Calculated properties

When RuCl2(CO)3 on Al-terminated RuAl(100) is calculated with r²SCAN+rVV10//rev-vdW-DF2 (remark: the same calculation in rev-vdW-DF2 missed its lab check; some starts fell apart, so it may be short-lived), the E_ads (negative if bound) is -4.58 eV and the formation energy (reference states: Ru(s), CH4(g), H2O(g), HCl(g), H2(g)) is 2.20 eV.
When Si(OEt)4 adsorbed on a free monolayer of h-BN (coverage 0.74 per nm², intact) is calculated with r²SCAN+rVV10 (remark: not checked against measurements), the adsorption energy E_ads (negative = exothermic) is -0.71 eV.
When CH3F on Si-terminated CoSi2(111) is calculated with optB88-vdW//rev-vdW-DF2 (remark: the same calculation in rev-vdW-DF2 missed its lab check), the E_ads (negative if bound) is -0.23 eV and the energy of formation from CH4(g), HF(g) and H2(g) is 0.84 eV.
When atomic Cl adsorbed on bare monoclinic HfO2(001) (coverage 0.95 per nm²) is calculated with r²SCAN+rVV10 (remark: not checked against measurements; the surface is metastable, as it has a lower form; a bond of the surface opens), the adsorption energy E_ads (negative = exothermic) is -2.38 eV and the adsorption energy referenced to half a gas-phase Cl2 molecule is -1.07 eV.
We ran RPBE//rev-vdW-DF2 on NiCp2 adsorbed on Ni/Si-terminated NiSi(010) (axes b < a < c) (remark: the same calculation in rev-vdW-DF2 missed its lab check) and found that its E_ads (negative if bound) is -0.90 eV and its formation energy w.r.t. Ni(s) + CH4(g) + H2(g) is 13.05 eV.
We ran ωB97M-V//r²SCAN+rVV10 on Ni(CO)4 on hydroxylated α-cristobalite SiO2(101) with 4.9 Q3 silanols per nm² (coverage 0.61 per nm², intact) (remark: the same calculation in r2SCAN+rVV10 missed its lab check) and found that its adsorption energy E_ads (negative = exothermic) is -0.49 eV.
When H2O2 adsorption on clean P4_2/mnm TiO2(110) (coverage 0.87 per nm², intact) is calculated with r²SCAN+rVV10 (remark: depends on the slab's thickness), the adsorption energy E_ads (negative = exothermic) is -1.24 eV.
We ran rev-vdW-DF2 on WF6 on H-covered Co(0001) (θ_H = 1 ML, fcc hollows) (coverage 1.19 per nm², intact) (remark: not checked against measurements) and found that its adsorption energy E_ads (negative = exothermic) is -0.28 eV.
When Hf(OiPr)4 adsorbed on Mo(110), with half a layer of O in threefold hollows (2×1) (coverage 0.55 per nm², intact) is calculated with rev-vdW-DF2 (remark: not checked against measurements; counts from the monomer, though the vapour can be largely dimers), the adsorption energy E_ads (negative = exothermic) is -2.64 eV.
We ran ωB97M-V//r²SCAN+rVV10 on O3 on amorphous InGaZnO4 with 6.9 OH/nm² (coverage 0.86 per nm², intact) (remark: not checked against measurements; one small patch, and a learned potential made the glass; the surface is metastable, as it has a lower form; a bond of the surface opens) and found that its adsorption energy E_ads (negative = exothermic) is -1.00 eV.
When CH3CH(CH3)CH3 adsorbed on Al-terminated Al3Ti(110) is calculated with r²SCAN+rVV10//rev-vdW-DF2 (remark: the same calculation in rev-vdW-DF2 missed its lab check), the E_ads (negative if bound) is -0.33 eV and the reaction energy of formation from gaseous CH4 and gaseous H2 is 1.82 eV.
We ran RPBE-D3//r²SCAN+rVV10 on atomic H adsorbed on bare wurtzite ZnO(10-10) (coverage 0.75 per nm²) (remark: not checked against measurements; a self-trapped state could be lower; the gap nearly closes, so it's sensitive to the cell and method) and found that its adsorption energy E_ads (negative = exothermic) is -2.62 eV and its adsorption energy referenced to half a gas-phase H2 molecule is -0.33 eV.
When SiBr3N(CH3)2 on Si-terminated Mo5Si3(110) is calculated with optB88-vdW//rev-vdW-DF2 (remark: the same calculation in rev-vdW-DF2 missed its lab check), the E_ads (negative if bound) is -0.82 eV and the ΔE_f (references: CH4(g), NH3(g), SiH4(g), HBr(g), H2(g)) is -1.89 eV.
We ran optB88-vdW//rev-vdW-DF2 on MoOBr3 adsorbed on Si-terminated t-MoSi2(112) (remark: the same calculation in rev-vdW-DF2 missed its lab check; some starts fell apart, so it may be short-lived) and found that its E_ads (negative if bound) is -3.63 eV and its formation energy w.r.t. Mo(s) + HBr(g) + H2O(g) + H2(g) is -4.66 eV.
When Co(MeCp)2 adsorbed on hydroxylated α-Al2O3(0001), with 15.3 bridging OH per nm² (coverage 0.73 per nm², intact) is calculated with HSE06-D3//r²SCAN+rVV10 (remark: not checked against measurements), the adsorption energy E_ads (negative = exothermic) is -0.90 eV.
We ran rev-vdW-DF2 on SiMeCl3 adsorbed on TiN(111), with a full layer of NH in the places of the next N (coverage 1.08 per nm², intact) (remark: not checked against measurements; an idealized termination) and found that its adsorption energy E_ads (negative = exothermic) is -0.40 eV.